[DFT-PBEsol] Y_Al in a-Al2O3 between molybdenum electrodes with (110) surfaces, interface 1, 2.7 Å from the electrode's outer plane, site bound to 4 O, 8.9×10¹³ /cm² (remark: one site in one model; includes a wider rearrangement of the stack; not checked against measurements): formation energy at the electrode's Fermi level (against hcp Y and fcc Al) = -1.21 eV
[PBE0-D3(BJ)//ωB97X-D3(BJ)] reaction SiBr4(g) + SiH4(g) → SiH3SiBr3(g) + HBr(g) (remark: not checked against measurements): singlet TS enthalpy relative to isolated reactants (T = 298 K) = 221.5 kJ mol⁻¹
[LAK on r2SCAN geometries] amorphous InGaZnO4 (cooled at 270 K/ps), Zn atom (bonded to 4 O at 1.90 to 2.11 Å) (the lower in coupling of 2 such), defect-free, quenched sample 2 (remark: such values missed their lab check; a learned potential made the glass): nuclear quadrupole coupling constant C_Q of ⁶⁷Zn = -25.3 MHz
[ωB97M-V//ωB97X-D3(BJ)] the gas-phase dissociative electron attachment e⁻ + SeMe(vinyl) → Se(vinyl) + CH3⁻ (remark: not checked against measurements): minimum energy thermochemically required for the reaction at 0 K = 2.52 eV
[RPBE on rescaled PBEsol geometries] (301)-oriented cubic RuAl surface [Pm-3m], unreconstructed, vicinal to Al-ended (100), second lowest-energy edge termination in PBEsol at midway chemical potentials, whose least coordinated atom is Al with 8 neighbours, with 0.5 fewer Al atoms per period than the crystal and its terraces would have (remark: not checked against measurements): surface energy (chemical potentials midway between the pure elements' limits) = 1.62 J/m2
[ωB97M-V/C-PCM//B3LYP-D4 with no outer waters and a literature proton hydration energy] the aqueous equilibrium [Ru(NH3)4(H2O)2]²⁺ ⇌ [Ru(NH3)4(OH)(H2O)]⁺ + H⁺ (remark: the same calculation in ωB97M-V/SMD missed its lab check): −log Ka at 25 °C = 13.2
[HISS] hydrogen interstitial defect in amorphous In-Ga-Zn oxide of metal composition In:Ga:Zn = 3:1:1, mean across sites (remark: a learned potential made the glass; leaves out levels buried in the valence band, so may be too shallow): ε_occ(H) − E_CBM, q = -1 = -2.56 eV
[PBEsol on HSE06 geometries] diamond cubic Si [Fd-3m], Ta on Si's site, charge 0, spin 1/2, about D2d symmetry, nucleus: Ta with 4 Si at 2.51 Å, part of the defect and with the most spin: Voronoi atomic spin population ρ = 0.554 electrons
[ωB97M-V//r2SCAN+rVV10] GaMe3 adsorbed on Ge(100)-(2×1), with one OH and one H on each dimer, and every OH on the same side of the row, molecularly adsorbed at 0.78 per nm² (remark: not checked against measurements; at best metastable, as a reacted form is lower in r2SCAN+rVV10): adsorption energy, defined as E(adsorbate/surface) − E(surface) − E(free adsorbate) = -1.08 eV
[ωB97M(2) with measured sublimation enthalpies and rev-vdW-DF2's formation energy of the solid] the reaction Sc(MeCp)3(g) + 3 Al(CH3)3(g) → Al3Sc(s) + 3 cyclo[C(CH2)CHCHCHCH](g) + 9/2 C2H4(g) + 6 H2(g) (remark: the same calculation in ωB97M-V missed its lab check): 298 K reaction enthalpy = 10.14 eV
[RPBE on r2SCAN geometries] Ru [P63/mmc], Ru vacancy at the coherent twin boundary on (10-12) (remark: not checked against measurements; the reference site may not be converged): E_seg at the tighter in-plane site of the fault, negative for binding = -1.046 eV
[PBE0-D3(BJ)//ωB97X-D3(BJ)] gas-phase ion-pair formation e⁻ + Mo(C2Me2)(CO)4 → Mo(C2Me2)(CO)3⁻ + CO⁺ + e⁻, C2Me2: 2-butyne (remark: not checked against measurements): minimum energy thermochemically required for the reaction at 0 K = 13.96 eV
[PBEsol on HSE06 geometries] monoclinic ZrO2, Zr vacancy, charge -3, spin 1/2, about C1 symmetry, nucleus: Zr with 7 O at 2.06 to 2.28 Å, 4.08 Å from the atom with the most spin (remark: this charge is never the stable one; the isotropic part is numerically unsure by about 3 MHz; the isotropic part lacks core polarization): ⁹¹Zr isotropic hyperfine coupling constant = -10.0 MHz
[HSE06 on r2SCAN geometries] a-InGaO (In:Ga = 3:1), In atom (bonded to 6 O; 3.85 Å from the defect) at interstitial H (charge +1; as a hydroxyl; nearest metals In at 2.5 Å, In at 2.6 Å, In at 2.8 Å, In at 2.9 Å and In at 2.9 Å) (remark: such values missed their lab check, which had only other elements; a learned potential made the glass): indium-115 quadrupolar coupling C_Q = 170 MHz
[LC-ωPBE + transition-state theory with a kT/h prefactor] Ge dangling bond back-bonded to three Ge atoms near the HfO2/Ge(001) interface, 0.7 Å into the Ge from interface 2, the lower (001) face of Ge against HfO2, total charge 0, reaction: Ge• + H2 → Ge-H + H (remark: one path at one site in one model; the released atom ends up bonded, not free; an end point may not be fully relaxed; may include a change elsewhere in the stack; more than one step, with one saddle converged; not checked against measurements): log10 of the ZPE-corrected reverse rate constant in s⁻¹ at 125 °C = 6.1, log10 of the ZPE-corrected reverse rate constant in s⁻¹ at 400 °C = 9.1
[PBE0-D3(BJ)//ωB97X-D3(BJ)] the gas-phase dissociative ionization e⁻ + C2F5CH2OH → CF3CF2CH2 + OH⁺ + 2 e⁻, parent molecule: 2,2,3,3,3-pentafluoro-1-propanol: minimum energy thermochemically required for the reaction at 0 K = 16.82 eV
[LAK on r2SCAN geometries] Zr-doped InGaZnO4 (R3m, 6.25% of Ga sites, 7.7×10²⁰ cm⁻³), layered Ga/Zn ordering, periodically repeated neutral impurities, r2SCAN lattice of the pure host crystal, spin-orbit coupling not included (remark: the same calculation in HSE06 missed its lab check): m*_opt ∥ c (undoped host, rigid bands, same n) = 0.400 m_0, conductivity effective mass perpendicular to c (pristine host, rigid-band model, same electron density) = 0.391 m_0
[transition-state theory on optB88-vdW//r2SCAN+rVV10] amorphous SiO2 with 4.1 OH per nm², reaction [C6H4N3]* + Ru(tmm)(CO)3 → [C6H4N3]Ru(tmm)(CO)2* + CO (Ru(tmm)(CO)3 = tricarbonyl(trimethylenemethane)ruthenium) at a full inhibitor layer of benzotriazole (bound by benzotriazole + OH* → C6H4N3* + H2O; 2.1 per nm²), 1.45 nm² cell, gas at 10 Pa (remark: not checked against measurements; from a constrained structure, not a true saddle; one patch of a glass that a learned potential made; the separated products may be too high; the slab has a lower form; the true top may be higher; with estimated vibrations): log10 of the net rate per site in s⁻¹ at 150 °C, ignoring competing reactions = -3.8, log10 of the net rate per site in s⁻¹ at 250 °C, ignoring competing reactions = -3.4, log10 of the net rate per site in s⁻¹ at 350 °C, ignoring competing reactions = -3.1
[DFT-PBEsol] monoclinic HfO2, space group P21/c, doped with indium (6.25% of cation sites) and containing 1.56% compensating oxygen vacancies, coherent with the (001) plane of the polar phase at +2% biaxial strain, in its own most stable orientation, one SQS supercell (Hf30In2O63) (remark: not checked against measurements): average low-frequency dielectric constant at constant strain = 17.9, clamped static ε⊥ with the long axis and the twofold axis in-plane = 20.3, tr(ε∞)/3 = 4.90, lowest principal static κ at fixed strain = 15.1, intermediate principal static dielectric constant (strain-clamped) = 18.4, largest eigenvalue of the static dielectric tensor at fixed strain = 20.4
[HSE06 ΔSCF on r2SCAN+rVV10 geometries] bare m-HfO2(001) surface, surface Hf atom (bonded to 5 O, and to O of the adsorbate; 0.9 Å below the adsorbate-free surface's top heavy atom; one of 2 alike) beside reacted H2O (split into OH (on Hf) and H (on O)), 0.95 nm⁻² coverage (remark: its lab check passed, but had no case like this; the surface is metastable, as it has a lower form; other products may be lower; less sure for a transition metal in a compound): Hf 4f7/2 binding energy shift relative to the substrate peak = -0.09 eV
[r2SCAN molecular dynamics] Si3N4, struck Si lattice atom, β-Si3N4 structure, bonded to 4 N, 182-atom cell at 0 K, kicked along [0.18 -0.36 0.18 -1], 49° from pointing at a bonded neighbour, on a line that passes 0.8 Å from the Si atom 4.1 Å ahead: highest kinetic energy reached by any atom except the primary knock-on atom after a recoil of 11.9 eV = 1.2 eV, highest kinetic energy reached by any atom except the primary knock-on atom after a recoil of 14.3 eV = 2.3 eV, highest kinetic energy reached by any atom except the primary knock-on atom after a recoil of 17.2 eV = 1.9 eV, highest kinetic energy reached by any atom except the primary knock-on atom after a recoil of 20.6 eV = 1.7 eV, highest kinetic energy reached by any atom except the primary knock-on atom after a recoil of 24.8 eV = 1.7 eV, highest kinetic energy reached by any atom except the primary knock-on atom after a recoil of 29.7 eV = 1.9 eV
[CCSD(T)//PBE0-D3(BJ)] gas-phase reaction [BCl3]2 → 2 BCl3 (remark: not checked against measurements; the dimer is a loose pair): enthalpy change of dissociation at 298 K = 7.2 kJ mol⁻¹
[r2SCAN+rVV10] ethylene glycol adsorbed on bare Cu(111), molecularly adsorbed at 1.14 per nm² (remark: this method missed its lab check): adsorption energy, defined as E(adsorbate/surface) − E(surface) − E(free adsorbate) = -0.81 eV
[HSE06 on r2SCAN+rVV10 geometries] antipolar orthorhombic Pbca HfO2 with a titanium cation fraction of 6.25%, coherent with the (111) plane of the polar phase at +1% biaxial strain, in its own most stable orientation, one SQS supercell (Hf30Ti2O64) (remark: not checked against measurements): highest occupied energy level vs. that of the ferroelectric Pca2_1 film, aligned on the anions = -0.08 eV, E_CBM − E_CBM(polar Pca21 film), aligned at the anions = -0.13 eV